First-principles data

Crystal	Space group	Case	Method	Result
tetragonal BaLaLuRuSiO3	P4/nmm	-	r2SCAN	shear modulus 62 GPa; Young's modulus 159 GPa
LaSbSe4	P21/m	-	r²SCAN+D4	volume 25.2 Å³/atom
WCo6Ga	Fm-3m	-	r2SCAN	formation energy 0.14 eV/atom
monoclinic Zn7Be24GeTe32	Cm	-	r²SCANh	calculated band gap with spin-orbit coupling 1.72 eV; density 5.18 g/cm³; energy above competing phases 39 meV/atom
tetragonal Eu2BiO	I4/mcm	-	r²SCAN+rVV10	density 8.40 g/cm³; energy above competing phases 5 meV/atom; cohesive energy 4.63 eV/atom; states at Fermi level 0.55 per eV per atom
hexagonal Zr5BSb3	P6_3/mcm	-	r2SCAN	shear modulus 81 GPa; Young's modulus 199 GPa
AgAlI4	P-42c	Te on I's site	r²SCAN+rVV10, against HSE06's band edges	defect's donor level, below the conduction-band bottom 3.44 eV; defect's acceptor level, above the valence-band top 1.79 eV; defect's deepest level, from the nearer band edge 1.79 eV; peak energy of the acceptor's emission 1.67 eV; defect's classical barrier to capture 1.53 eV
orthorhombic CuCrO4 (cupric chromate)	Cmcm	-	r²SCAN+U+rVV10	density 4.31 g/cm³; energy above competing phases -23 meV/atom